Simulation summary

Task: estimate the r2SCAN result for Sr5Mg2Zn (Pbam).
Answer: net spin moment 0.00 Bohr magnetons per atom

Q: What does r2SCAN give for the Y-Mg-Fe compound Y₆MgFe₂ (Immm)?
A: The net spin moment is 0.23 Bohr magnetons per atom.

Task: estimate the r2SCAN+rVV10 result for PdCs₅O₂Se (P4/mmm).
Answer: net spin moment 0.11 Bohr magnetons per atom

Task: estimate the r2SCAN+U result for Fe9O10 (P-1).
Answer: net spin moment 0.32 Bohr magnetons per atom

Task: estimate the r2SCAN result for YSc6Mg (P-6m2).
Answer: net spin moment 0.66 Bohr magnetons per atom

Task: estimate the r2SCAN result for Cs₂RbRuO₄ (cesium rubidium ruthenium oxide) (C2).
Answer: net spin moment 0.00 Bohr magnetons per atom

Task: estimate the r2SCAN+U result for K₃MnRe₂O₉ (potassium manganese rhenium oxide) (P3̄m1).
Answer: net spin moment 0.27 Bohr magnetons per atom

Task: estimate the r2SCAN result for FeCo3Ir (C2/m).
Answer: net spin moment 1.90 Bohr magnetons per atom

Task: estimate the r2SCAN+rVV10 result for Nb₂LiPo₄OCl₁₀ (P1).
Answer: net spin moment 0.00 Bohr magnetons per atom

Q: What does r2SCAN+U give for La₃Ga₂CrO₉ (lanthanum gallium chromium oxide) (P3̄m1)?
A: The net spin moment is 0.00 Bohr magnetons per atom.

Task: estimate the r2SCAN+rVV10 result for Li₃Pb₂NpSe₆ (lithium lead neptunium selenide) (C2/m).
Answer: net spin moment 0.00 Bohr magnetons per atom

Q: What does r2SCAN give for β-YbLaS₃?
A: The net spin moment is 0.00 Bohr magnetons per atom.

Q: What does r2SCAN give for η-Fe₃Mo₃N?
A: The net spin moment is 1.21 Bohr magnetons per atom.

Task: estimate the r2SCAN+U result for LiMn₃P₃O₁₂ (C2/c).
Answer: net spin moment 0.68 Bohr magnetons per atom

Q: What does r2SCAN+U give for KTiVF₆ (potassium titanium vanadium fluoride) (C2/c)?
A: The net spin moment is 0.00 Bohr magnetons per atom.

Q: What does r2SCAN give for the Sc-Mn-Rh compound Sc₃MnRh₄ (P4/mmm)?
A: The net spin moment is 0.58 Bohr magnetons per atom.